Calculated properties

At the r2SCAN level, tetragonal Ac2Au2Pb in P4/mbm shows an average volume per atom of 29.8 Å³ per atom.
According to r2SCAN, rhombohedral Ti4GaC2 in R-3m has an average volume per atom of 13.5 Å³ per atom.
According to r2SCAN+rVV10, rhombohedral Bi2SnSe4 in R-3m has an average volume per atom of 28.4 Å³ per atom.
At the r2SCAN level, SrZrTeO6 in P312 shows an average volume per atom of 14.8 Å³ per atom.